When LiAuCl₂ [P6₃/mmc] is calculated with r2SCAN+D4, the formation energy from the elements is -1.20 eV atom⁻¹.

When Li₄Ni₃CoO₈ [C2/m] is calculated with r2SCAN, the formation energy from the elements is -1.59 eV atom⁻¹.

We ran r2SCAN on SiP₂O₇ [P6₃/m] and found that its formation energy from the elements is -2.50 eV atom⁻¹.

When CsAgCd₃S₄ [R3m] is calculated with r2SCAN, the formation energy from the elements is -0.80 eV atom⁻¹.

We ran r2SCAN on Ce₂Co₃Ge₅ [Ibam] and found that its formation energy from the elements is -0.54 eV atom⁻¹.

When LiHgO [I4/mmm] is calculated with r2SCAN, the formation energy from the elements is -1.20 eV atom⁻¹.

When Ca₂AsCl [R3̄m] is calculated with HSEsol, the formation energy from the elements is -1.81 eV atom⁻¹.

When KAgBi2O4 [C2/m] is calculated with r2SCAN, the formation energy from the elements is -1.16 eV atom⁻¹.

When CsFeS₂ [I4̄2d] is calculated with PBE, the formation energy from the elements is -0.80 eV atom⁻¹.

We ran r2SCAN on Sr₂NiIrO₅ [P4/mmm] (nonmagnetic calculation) and found that its formation energy from the elements is -1.83 eV atom⁻¹.

When Rb₂PdCl₄ [P4/mmm] is calculated with PBE, the formation energy from the elements is -1.44 eV atom⁻¹.

We ran r2SCAN+rVV10 on CsLiHg2Br6 [P1] and found that its formation energy from the elements is -1.09 eV atom⁻¹.

We ran r2SCAN on Gd₂CuAuGe₂ [Cm] and found that its formation energy from the elements is -0.80 eV atom⁻¹.

When Na₂PtO₃ [C2/m] is calculated with r2SCAN+rVV10, the formation energy from the elements is -1.36 eV atom⁻¹.

When (As₄S₄)(NH₃)₂ [C2] is calculated with r2SCAN+D4, the formation energy from the elements is -0.23 eV atom⁻¹.

When Sc₄In₃Ga [I4/mmm] is calculated with PBE, the formation energy from the elements is -0.46 eV atom⁻¹.

We ran HSE06 on Ba₃Hf₂ZrO₉ [P4/mmm] and found that its formation energy from the elements is -3.45 eV atom⁻¹.

We ran PBE on Sm₂ZrN₃ [C2/m] and found that its formation energy from the elements is -1.56 eV atom⁻¹.

When CsHgAs [Cmcm] is calculated with PBE, the formation energy from the elements is -0.35 eV atom⁻¹.

When Ca₃PtSi₅ [P6̄2m] is calculated with r2SCAN, the formation energy from the elements is -0.71 eV atom⁻¹.

When ReTcCl₈ [Pc] is calculated with r2SCAN+rVV10, the formation energy from the elements is -0.94 eV atom⁻¹.

When KNi₂Se₃ [R3̄m] is calculated with PBE, the formation energy from the elements is -0.54 eV atom⁻¹.

We ran r2SCAN on VCo₃B₂ [P6/mmm] (nonmagnetic calculation) and found that its formation energy from the elements is -0.12 eV atom⁻¹.

When CsCoFeO4 [I-4] is calculated with HSE06, the formation energy from the elements is -1.43 eV atom⁻¹.